Formula	Symmetry	Functional	Result
AuH3Na2	R-3m, No. 166	GGA-PBE	density 4.64 g/cm³; energy above competing phases 4 meV/atom; cohesive energy 2.19 eV/atom
B2MnV	P21/m, No. 11	r2SCAN meta-GGA	magnetic moment 0.00 μB/atom